Calculated properties

Within r²SCAN, OsKO₄ [I4₁/a] is found to have a largest atomic moment of 0.30 μB, a magnetisation of 0.00 T and a lead of parallel spins over the best other order of -14 meV per magnetic atom.
Ni₅SrGe₂Si [Cmcm] was studied in r²SCAN, where its density equals 6.99 g/cm³, its cohesive energy equals 4.63 eV/atom and its states at Fermi level equals 0.457 per eV per atom.
SbP₂Se₃Cl₃ [P31m] was studied in r2SCAN+rVV10, where its density equals 3.26 g/cm³ and its cohesive energy equals 2.90 eV/atom.
Within HSE, pyrochroite manganous hydroxide [P3̄m1] is found to have a band gap by HSE06 of 3.31 eV.
Within GGA-PBE, RuGa3 [P42/mnm] is found to have a density of 7.12 g/cm³, an energy above competing phases of -79 meV/atom and a cohesive energy of 4.03 eV/atom.
Within r²SCAN, RuLaSiH [P4/nmm] is found to have a magnetic moment of 0.00 μB/atom.
GeTeSe [I2₁2₁2₁] was studied in r²SCAN, where its magnetic moment equals 0.00 μB/atom.
chalcopyrite silver gallium ditelluride was studied in GGA-PBE, where its formation energy equals -0.28 eV/atom. Measurements on it find a formation enthalpy of -119.6 kJ/mol (298 K, EMF).
Within r²SCAN, Cs2NaLiF4 [C2] is found to have a calculated band gap of 6.61 eV.
Within r²SCAN, arsenopyrite-type FeAsTe is found to have a density of 7.98 g/cm³, an energy above competing phases of -4 meV/atom and a cohesive energy of 3.38 eV/atom. As measured, FeAsTe (P21/c) has a density of 7.98 g/cm³ (arsenopyrite type, 298 K, X-ray density).
SnYLaI₂ [P2/m] was studied in r²SCAN, where its density equals 5.04 g/cm³, its energy above competing phases equals 11 meV/atom and its cohesive energy equals 4.14 eV/atom.
Within HSE, trirutile lithium hexafluorotitanate is found to have a magnetic moment of 0.00 μB/atom.